{"formula": "monoclinic CsMgTlTe₂(010)", "sg": "No. 12", "case": "4.7-Å-thick slab", "xc": "PET-MAD-S 1.6+D3(BJ) (machine-learned potential)", "specific surface energy [J/m2]": 0.31}
{"formula": "Sr2WAgO6", "sg": "C2/m", "xc": "HSE06 hybrid DFT", "DOS within ~0.4 eV of E_F [states/eV per atom]": 0.201}
{"formula": "Ni8Al", "sg": "I4/mmm", "case": "(001) surface, 3.5 Å film", "xc": "PBEsol+DMFT", "largest local d moment surviving at long times in the paramagnet [Bohr magnetons]": 0.447, "highest instantaneous on-site magnetic moment of the d electrons [Bohr magnetons]": 1.022, "quasiparticle mass renormalization": 3.084}
{"formula": "orthorhombic La₅P₄As(100)", "sg": "No. 71", "case": "8.5-Å-thick slab", "xc": "r2SCAN meta-GGA", "mean nearest-neighbor separation [angstrom]": 2.864, "film thickness measured between the outermost atomic centers [angstrom]": 6.377, "minimum distance between any two atoms [angstrom]": 2.843}